We ran PET-OMAD-S (machine-learned potential) on Ir₃CuAl₈ (space group P422) and found that its formation enthalpy is -0.49 eV atom⁻¹.
When delta-SnAu (space group P6₃/mmc) (+1% uniaxial strain parallel to [11̄00]) is calculated with r²SCAN (remark: doubtful: the k-mesh, or the interpolation on it, may be too coarse; without LO-TO splitting), the top zone-centre optical mode is 158 cm-1.